{"compound": "tetragonal Be2PbSnP4", "space_group": "#82", "method": "DD-r2SCANH with spin-orbit coupling", "calculated E_gap [eV]": 0.74}
{"compound": "rhombohedral Bi3InS6", "space_group": "#160", "method": "G0W0 with spin-orbit coupling", "calculated E_gap [eV]": 1.12}
{"compound": "trigonal Gd2NBr2", "space_group": "#164", "method": "HSE06 hybrid DFT", "calculated E_gap [eV]": 0.00}
{"compound": "trigonal CaSiTeO6", "space_group": "#149", "method": "HSE06 hybrid DFT", "calculated E_gap [eV]": 5.64}